First-principles data

| Compound | Symmetry | Case | measured | Functional | Remark | Surface energy [J/m²] |
|---|---|---|---|---|---|---|
| In2Ga3N3As2 | Cm | (010) surface, 7.2 Å film | - | HSE06 | doubtful: it includes the strain energy of another functional's geometry | 0.57 |
| NaFeF3 | Pnma | (001) surface, 8.1 Å film | - | HSE06 | - | 0.45 |
| (010)-oriented orthorhombic Sc<sub>2</sub>PtPdGa<sub>4</sub> surface | Amm2, No. 38 | thickness t = 6.3 Å | - | r2SCAN | - | 1.62 |
| alpha-Fe2O3 | R-3c | (11-20) surface, 4.7 Å film | Fe2O3 (R-3c): mean surface energy = 1.35 J/m² (300 K) | PET-OMat-S (machine-learned potential) | - | 1.17 |
| Mg4VO5 | I4/m | (001) surface, 4.2 Å film | - | HSE06 | not the ground state | 1.01 |
| tetragonal lithium chloride (LiCl) | P4<sub>2</sub>/mnm, No. 136 | (101) surface, thickness t = 10.1 Å | - | HSE06 | - | 0.23 |
| (110)-oriented cubic YbPtSb surface | F-43m, No. 216 | thickness t = 11.5 Å | - | PBEsol | - | 1.04 |
| Hf4VN4 | I4/m | (110) surface, 14.6 Å film | - | PBEsol | - | 2.98 |
| (100)-oriented tetragonal Cu<sub>8</sub>Si surface | I4/mmm, No. 139 | thickness t = 3.8 Å | - | r2SCAN | - | 1.79 |
| CaAu4Cd2 | I4/mmm | (100) surface, 3.5 Å film | - | HSE06 | doubtful: it includes the strain energy of another functional's geometry | 0.97 |
| (11-20)-oriented rhombohedral Ga<sub>5</sub>P<sub>2</sub>Sb<sub>3</sub> surface | R3m, No. 160 | thickness t = 4.1 Å | - | HSE06 | doubtful: it includes the strain energy of another functional's geometry | 0.40 |
| (010)-oriented orthorhombic CrRh<sub>2</sub> surface | Cmcm, No. 63 | thickness t = 13.7 Å | - | PBEsol | - | 3.21 |
| Li3SbNi2O6 | C2/m | (010) surface, 4.5 Å film | - | SevenNet-0 (machine-learned potential) | - | 1.15 |
| (110)-oriented CsCl-type ScCo surface | - | thickness t = 8.7 Å | - | r2SCAN | - | 1.83 |
| (11-20)-oriented trigonal GaB<sub>3</sub>N<sub>3</sub>P surface | P3m1, No. 156 | thickness t = 5.8 Å | - | optPBE-vdW | doubtful: it includes the strain energy of another functional's geometry | -0.71 |
| (101)-oriented tetragonal Mg<sub>4</sub>AlSn surface | P4/mmm, No. 123 | thickness t = 7.7 Å | - | HSE06 | doubtful: it includes the strain energy of another functional's geometry | 0.45 |
| Sr2Ga3 | Fdd2 | (100) surface, 15.6 Å film | - | HSE06 | doubtful: it includes the strain energy of another functional's geometry | 0.68 |
| LuBiO3 | R3c | (11-20) surface, 5.9 Å film | - | PET-MAD-S 1.6+D3(BJ) (machine-learned potential) | - | 0.96 |
| (100)-oriented tetragonal SrCu<sub>2</sub>As<sub>2</sub> surface | P4/nmm, No. 129 | thickness t = 4.2 Å | - | r2SCAN | - | 0.72 |
| Mg3MoN4 | C2/m | (110) surface, 11.2 Å film | - | HSE06 | - | 1.81 |
| (001)-oriented orthorhombic IrIn<sub>2</sub>O<sub>6</sub> surface | Pnnm, No. 58 | thickness t = 13.1 Å | - | PBEsol | - | 1.33 |
| CrP2 | C2/m | (100) surface, 3.5 Å film | - | r2SCAN | - | 1.37 |
| tetragonal disilicon carbide (Si<sub>2</sub>C) | I-4m2, No. 119 | (100) surface, thickness t = 8.1 Å | - | r²SCAN+rVV10 | - | 1.81 |
| (100)-oriented tetragonal Nb<sub>4</sub>CrN<sub>5</sub> surface | I4/m, No. 87 | thickness t = 10.3 Å | - | r2SCAN | - | 1.63 |
| (010)-oriented monoclinic Rb<sub>2</sub>HOBr surface | P2<sub>1</sub>/m, No. 11 | thickness t = 11.0 Å | - | PBEsol | - | 0.23 |
| Ta2TiO6 | P42/mnm | (001) surface, 13.3 Å film | - | PBEsol | doubtful | 1.48 |
| (100)-oriented tetragonal Pt<sub>4</sub>Pd<sub>4</sub>Bi surface | I4/mmm, No. 139 | thickness t = 12.7 Å | - | HSE06 | doubtful: it includes the strain energy of another functional's geometry | 1.59 |
| (001)-oriented orthorhombic UTcC<sub>2</sub> surface | Pnma, No. 62 | thickness t = 11.0 Å | - | MACE-MPA-0 (machine-learned potential) | - | 2.21 |
| (11-20)-oriented rhombohedral AgAl<sub>6</sub> surface | R-3m, No. 166 | thickness t = 5.7 Å | - | r²SCAN+D3(BJ)-ATM | doubtful: it includes the strain energy of another functional's geometry | 1.16 |
| (11-20)-oriented rhombohedral Fe<sub>2</sub>CoNi surface | R3m, No. 160 | thickness t = 6.2 Å | - | LDA | doubtful: it includes the strain energy of another functional's geometry | 3.30 |
| Sc6SiSe3S2 | C2/m | (010) surface, 16.8 Å film | - | LDA | doubtful: it includes the strain energy of another functional's geometry | 1.20 |
| (010)-oriented orthorhombic In<sub>4</sub>GaP<sub>4</sub>Sb surface | Imm2, No. 44 | thickness t = 4.2 Å | - | HISS+SOC | doubtful: it includes the strain energy of another functional's geometry | 0.54 |